[RPBE] Al (aluminum) (space group #225), Mn_Al: μ_Mn of the defect atom (local, > 0 if aligned with the cell moment) = 2.79 μB
[RPBE] CoSi (cobalt monosilicide) (space group #198), Mn_Co (remark: it's magnetic in only some functionals): μ_Mn of the defect atom (local, > 0 if aligned with the cell moment) = 0.00 μB
[RPBE] Ag (silver) (space group #225), Mn_Ag: μ_Mn of the defect atom (local, > 0 if aligned with the cell moment) = 4.29 μB